First-principles data

With transition-state theory on r²SCAN+rVV10 (no better than guessing on published processes), we obtain for the initial uptake of Mo(CO)6 after the inhibitor butyl(dimethylamino)dimethylsilane (100 Pa; a full layer wherever it stays) on clean W(110) vs. a-Si3N4 bearing 4.3 NH2/nm² and 4.3 NH/nm² (precursor at 10 Pa) (remark: this method missed its lab check on sticking probabilities; first steps on ideal surfaces, not a film's selectivity; one patch of a glass that a learned potential made; the slab has a lower form; this approach missed its lab check on selectivity; uptake on W(110) is rough) a lg of the substrate-to-substrate uptake rate ratio, W(110) divided by Si3N4, T = 150 °C of -7.1, a lg of the substrate-to-substrate uptake rate ratio, W(110) divided by Si3N4, T = 250 °C of -6.1 and a lg of the substrate-to-substrate uptake rate ratio, W(110) divided by Si3N4, T = 350 °C of -5.4.